Within HSE, an O vacancy near the interface of amorphous SiO2 on β-Ga2O3(-201) (6.1 Å into the β-Ga2O3 from interface 1, at a site bonded to 4 Ga) (remark: one site in one model; a metastable level; not converged with the cell's size; this method missed its lab check) is found to have a vertical level above valence band of β-Ga2O3 (charge +1 to +2) of 2.70 eV, a relaxation energy after the vertical transition (charge +1 to +2) of 1.11 eV and a mass-weighted displacement ΔQ between the charge states (+2/+1) of 3.1 amu^½ Å.